Simulation summary

GGA-PBEsol predicts that CrInFBrCl [Pmm2] (ferromagnetic configuration) has a net magnetization of 0.80 μB/atom.
SOGGA predicts that Ga₂Mn₂Sc₂C [C2/m] (remark: doubtful: it includes the strain energy of another functional's geometry) has an enthalpy of formation of -0.49 eV atom⁻¹.
PET-MAD-S 1.6 (machine-learned potential) predicts that GaRuMg [Amm2] has a bulk modulus B0 of 121 GPa.
HSE06@PBE predicts that ZnTe [P6₃mc] (-1% (0001) biaxial strain) has a theoretical minimum direct energy gap of 2.142 eV. In experiments on unstrained ZnTe (sphalerite, F-43m), the band gap is 2.25 eV (at Γ).
HSE06 gives Cd₄Sb₂Te [I4/mmm] a volume of 32.9 A^3/atom.
vdW-DF-C09 predicts that ZrCrSe4 [P2/m] has a DOS within ~0.2 eV of EF of 0.440 states/eV per atom, a spin polarization near the Fermi level of 59.25 % and a largest local spin magnetic moment μ_spin of 2.566 μ_B.
HSE06 predicts that Ca₄Sb₂S [I4̄2d] (+1% (001) biaxial strain) has a theoretical minimum direct energy gap of 1.813 eV, a strain energy Es of 1.614 meV/atom and an average in-plane stress (tensile positive) of 0.918 GPa.
r²SCAN+D3(BJ) gives NbMo2Se4Te2 [P-6m2] (+0.8% uniaxial strain along [11-20]) a DOS within ~0.2 eV of EF of 0.260 states/eV per atom, a spin polarization near the Fermi level of 0.08 %, a largest local spin magnetic moment μ_spin of 0.377 μ_B, a strain energy Es of 0.439 meV/atom and a tension-positive uniaxial stress of 0.713 GPa.
r²SCAN+D3(BJ) predicts that Pd₃TeSSe₄ [P3m1] has an enthalpy of formation of -0.31 eV atom⁻¹.
PET-MAD-S 1.6 (machine-learned potential) predicts that ordered W₀.₅Mo₀.₅Se₂ [Cmm2] (remark: doubtful: it includes the strain energy of another functional's geometry) has an enthalpy of formation of -0.68 eV atom⁻¹.
HSE06 predicts that Pb₄CdSe₅ [I4/mmm] (+2% (110) biaxial strain) has a unit cell dimension a of 4.371 Å, a length of lattice vector c of 30.84 Å, a D_calc of 7.533 g/cc, a mean nearest-neighbour distance of 2.868 Å, a distance from selenium to the closest atom in its first coordination shell of 2.749 Å and a longest Se–X distance (X = first-shell neighbor) of 3.476 Å.
LDA predicts that C₄H₁₂Br₄FeP [F4̄3m] has a theoretical bandgap energy of 0.96 eV.